[RPBE on rescaled r2SCAN geometries] Cu (No. 225), decohesion at a (111) layer of nickel atoms substituting for copper, 4.52 Ni per nm² or 1 per 4 primitive cells of the plane, neutral cell, cut between atomic planes 2.06 Å apart (remark: the same calculation in r2SCAN missed its lab check): change in the relaxed work of separation per Ni atom (its segregation energy from the crystal to the new surface, negative if it embrittles) = 0.24 eV, relative change in the relaxed work of separation (from the pure crystal's) = 7.3 %